zinc-blende InAs (F-43m), neutral Cu interstitial, 32-atom cell, In-rich by DFT (LDA) (remark: doubtful: it includes the strain energy of another functional's geometry) => E_f 1.01 eV
A15 Mo3Pt (Pm-3n, cubic), neutral platinum antisite on the molybdenum site (Pt_Mo), 32-atom simulation cell by SCAN => average DOS within approximately ±0.4 eV of the Fermi level 0.862 states/eV per atom
FeCoSi2 (P21, monoclinic) by DFT-PBEsol => maximum local spin moment 0.661 μB
HfSiC2 (P3m1, trigonal), (11-20) surface plane, film 8.4 angstroms in thickness by WC => CBM depth below vacuum 2.64 eV
CdCl2 (P-4m2, tetragonal) by PET-MAD-S 1.6 (machine-learned potential) (remark: doubtful: it includes the strain energy of another functional's geometry) => ΔHf -1.28 eV per atom; vs experimental value: CdCl2 (C19, R-3m): formation enthalpy = -391.5 kJ/mol (298.15 K)
In4Te3S, sheet by DFT (r2SCAN) => computed E_gap 1.60 eV
NbW3Se8 (Pmm2), neutral Nb-on-W antisite (site 1 of 3), 24-atom cell, from the pure elements by r²SCAN+rVV10 (remark: doubtful: it includes the strain energy of another functional's geometry) => E_f -0.99 eV
hexagonal VB2, iron at the vanadium position (Fe_V), 1 in every 8 substituted by DFT (LDA) (remark: doubtful: it includes the strain energy of another functional's geometry) => ΔE_sub 2.36 eV
Ba2ZrPbO6 (Fm-3m, cubic) by DFT-PBE (remark: doubtful) => harmonic average of the effective mass of holes over crystal directions 1.297 m_0
MoPt, (001) film, about 10 Å thick ({10-10} on the underlying hexagonal axes), with Ge for the outermost Pt by optB86b-vdW => electron work function 4.77 eV
In3GaP2As2 (Amm2, orthorhombic), neutral gallium antisite on the indium site (Ga_In) (site 2 of 2), 32-atom simulation cell by DFT-PBEsol => average nearest-neighbor outward relaxation at the defect site -0.135 Å, largest host-atom relaxation distance 0.141 Å
FeCoMn2 (F-43m, cubic) by LDA (VWN) => average DOS within approximately ±0.2 eV of the Fermi level 1.313 states/eV per atom, ⟨vF⟩ 1.667 10⁵ m/s, spin polarisation of the electronic states near the Fermi level 53.06 %, maximum local spin moment 2.464 μB
ZrTaC2 (R-3m), W substituting for Ta, 25% W by DFT-PBEsol => lattice parameter a 3.196 Å, c lattice constant 15.76 Å, mean distance between the dopant and its 6 nearest neighbours 2.209 Å, ΔV/V (per-atom volumes) -1.057 %
RuNiGeSi (P21, monoclinic), (100) surface plane, film 9.4 angstroms in thickness by DFT (r2SCAN) => mean distance to the closest neighbouring atom 2.388 Å, height difference between the highest and lowest nuclei in the film 7.873 Å, minimum distance between any two atoms 2.357 Å
β-GaS (P63/mmc, hexagonal), sheet, layer count 4 by hybrid DFT (HSE06) => computed lowest direct bandgap 2.833 eV; vs experimental value: bulk GaS (hexagonal layered, P63/mmc): smallest direct gap = 3.1 eV
InGaSTe (Pmn21, orthorhombic), (100) surface plane, film 8.2 angstroms in thickness by DFT-PBEsol => CBM depth below vacuum 4.94 eV